Within HSE06, Ag3Te2 (P-421m) is found to have a calculated band gap of 0.00 eV.
NaBa3NpO6 (R-3c) was studied in r2SCAN, where its calculated band gap equals 1.07 eV.
CaCuMnSe₃ (P2₁/m) was studied in r2SCAN, where its calculated band gap equals 0.00 eV.
Within HSE06, FrTaBr₆ (C2/c) is found to have a calculated band gap of 2.98 eV.
Within HSE06, Mn₉Fe₂N₈ (C2/m) is found to have a calculated band gap of 0.00 eV.
LiTlZnCl4 (P21/m) was studied in r2SCAN+rVV10, where its calculated band gap equals 4.69 eV.
K₂Fe₂NpO₆ (Cm) was studied in r2SCAN+U, where its calculated band gap equals 1.42 eV.
Within HSE06, SrAg2PbBr6 (R-3) is found to have a calculated band gap of 4.01 eV.